Simulation summary

| Compound | Symmetry | Theory | Electron-phonon resistivity at 300 K [uOhm cm] | experimental value |
|---|---|---|---|---|
| orthorhombic calcium palladium arsenide (CaPd5As2) | Immm | r2SCAN | 74 | - |
| tetragonal hafnium aluminum arsenide (Hf4AlAs) | I422 | r2SCAN | 32 | - |
| orthorhombic scandium arsenide (Sc3As2) | Pnma | r2SCAN | 89 | - |
| trigonal strontium lanthanum platinum arsenide (SrLaPt2As2) | P-3m1 | r2SCAN | 25 | - |
| tetragonal CuHfSiAs | P4/nmm | r2SCAN | 16 | - |
| Sc4Sb3Se | Cmmm | PBEsol with spin–orbit coupling | 22 | - |
| tetragonal Ni-Ir-Zn compound NiIrZn2 | P4/mmm | r2SCAN | 5 | - |
| tetragonal La-Mg-Au-Sn compound LaMg2AuSn | I4mm | PBEsol with spin–orbit coupling | 34 | - |
| SrRh6As4 | P-6m2 | r2SCAN | 55 | - |
| CaMg2 | P63/mmc | r2SCAN | 12 | - |
| tetragonal Sc-Zr-Bi compound ScZrBi | P4/nmm | PBEsol with spin–orbit coupling | 51 | - |
| D022 Al3Ti | - | r2SCAN | 10 | Al3Ti (I4/mmm): resistivity 20 μΩ cm (film, approximate value) |
| cubic scandium zinc nitride (Sc3Zn3N) | Fd-3m | r2SCAN | 98 | - |
| orthorhombic holmium rhodium germanide (HoRhGe2) | Immm | r2SCAN | 37 | - |
| DyRhIn5 | P4/mmm | r2SCAN | 14 | - |
| rhombohedral Ba-Ir-Cu compound Ba2IrCu | R3m | PBEsol with spin–orbit coupling | 30 | - |